First-principles data

Formula; Symmetry; System; Method; Result
haydeeite (Cu₃Mg(OH)₆Cl₂); -; at 300 K; r²SCAN+rVV10; "median speed of heat-carrying phonons along the highest-κ direction 2.5 km s⁻¹; median τ of heat-carrying phonons along the κ_max direction 8.3 ps"
WMoSe₂S₂; P3̄m1; at 300 K; r²SCAN+rVV10; "Λ_median of heat-carrying phonons 220 nm; median vg (heat carriers) 2.9 km s⁻¹; median lifetime of the phonons responsible for heat conduction 56 ps"
BaMgPF; P4/nmm; electrons in the conduction band; HSE06 + SOC; "S (600 K, doping 1e+18 cm⁻³) -508 μV K⁻¹; S (600 K, doping 1e+19 cm⁻³) -313 μV K⁻¹; S (600 K, doping 1e+20 cm⁻³) -140 μV K⁻¹"
ScO₂; C2/m; electrons in the conduction band; r²SCAN + SOC; "S (900 K, doping 1e+18 cm⁻³) -809 μV K⁻¹; S (900 K, doping 1e+19 cm⁻³) -611 μV K⁻¹; S (900 K, doping 1e+20 cm⁻³) -412 μV K⁻¹; S (900 K, doping 1e+21 cm⁻³) -218 μV K⁻¹"